DFT-r2SCAN predicts that cubic YNi4Sn (F-43m) (remark: metallic, and in good metals electrons carry most of the heat) has a bulk-to-shear modulus ratio of 3.05, a vl of 5.00 km/s, a transverse sound velocity of 2.39 km/s, a mean sound speed of 2.68 km/s, a θD of 330 K and a minimum lattice thermal conductivity κ_min of 0.92 W/m-K.

r²SCAN+rVV10 predicts that hexagonal YFe (P63/mmc) (remark: metallic, and in good metals electrons carry most of the heat) has a bulk-to-shear modulus ratio of 2.44, a vl of 4.22 km/s, a transverse sound velocity of 2.17 km/s, a mean sound speed of 2.43 km/s, a θD of 255 K and a minimum lattice thermal conductivity κ_min of 0.59 W/m-K.

DFT-r2SCAN gives ScPtAu2 (I4/mmm) (remark: metallic, and in good metals electrons carry most of the heat) a bulk-to-shear modulus ratio of 3.87, a vl of 3.74 km/s, a transverse sound velocity of 1.64 km/s, a mean sound speed of 1.85 km/s, a θD of 214 K and a minimum lattice thermal conductivity κ_min of 0.59 W/m-K.

DFT-r2SCAN gives tetragonal LaNiRhSb2 (P4/nmm) (remark: metallic, and in good metals electrons carry most of the heat) a bulk-to-shear modulus ratio of 2.42, a vl of 4.47 km/s, a transverse sound velocity of 2.31 km/s, a mean sound speed of 2.58 km/s, a θD of 279 K and a minimum lattice thermal conductivity κ_min of 0.67 W/m-K.

DFT-r2SCAN gives half-Heusler ZrPtSn a bulk-to-shear modulus ratio of 2.08, a vl of 4.81 km/s, a transverse sound velocity of 2.61 km/s, a mean sound speed of 2.91 km/s, a θD of 311 K and a minimum lattice thermal conductivity κ_min of 0.72 W/m-K.

DFT-r2SCAN gives hexagonal Fe7P4 (P-6m2) (remark: metallic, and in good metals electrons carry most of the heat) a bulk-to-shear modulus ratio of 1.79, a vl of 6.42 km/s, a transverse sound velocity of 3.63 km/s, a mean sound speed of 4.04 km/s, a θD of 532 K and a minimum lattice thermal conductivity κ_min of 1.5 W/m-K.

DFT-r2SCAN gives tetragonal YNiRhSi2 (I-4m2) (remark: metallic, and in good metals electrons carry most of the heat) a bulk-to-shear modulus ratio of 1.91, a vl of 6.30 km/s, a transverse sound velocity of 3.50 km/s, a mean sound speed of 3.89 km/s, a θD of 464 K and a minimum lattice thermal conductivity κ_min of 1.2 W/m-K.

DFT-r2SCAN gives Sr2MnPt3Si4 (P-4m2) (remark: metallic, and in good metals electrons carry most of the heat) a bulk-to-shear modulus ratio of 2.18, a vl of 4.63 km/s, a transverse sound velocity of 2.47 km/s, a mean sound speed of 2.76 km/s, a θD of 311 K and a minimum lattice thermal conductivity κ_min of 0.76 W/m-K.

DFT-r2SCAN predicts that monoclinic Mg8Ir2Zn (C2/m) (remark: metallic, and in good metals electrons carry most of the heat) has a bulk-to-shear modulus ratio of 1.93, a vl of 4.48 km/s, a transverse sound velocity of 2.48 km/s, a mean sound speed of 2.77 km/s, a θD of 313 K and a minimum lattice thermal conductivity κ_min of 0.76 W/m-K.

DFT-r2SCAN gives monoclinic La4NiPt (P21/m) a bulk-to-shear modulus ratio of 2.95, a vl of 2.72 km/s, a transverse sound velocity of 1.32 km/s, a mean sound speed of 1.48 km/s, a θD of 143 K and a minimum lattice thermal conductivity κ_min of 0.31 W/m-K.

DFT-r2SCAN predicts that hexagonal CmCl3 (P63/m) has a bulk-to-shear modulus ratio of 1.96, a vl of 3.38 km/s, a transverse sound velocity of 1.86 km/s, a mean sound speed of 2.08 km/s, a θD of 211 K and a minimum lattice thermal conductivity κ_min of 0.46 W/m-K.

DFT-r2SCAN gives monoclinic Zr2Ta (C2/m) (remark: metallic, and in good metals electrons carry most of the heat) a bulk-to-shear modulus ratio of 2.54, a vl of 4.15 km/s, a transverse sound velocity of 2.11 km/s, a mean sound speed of 2.36 km/s, a θD of 253 K and a minimum lattice thermal conductivity κ_min of 0.60 W/m-K.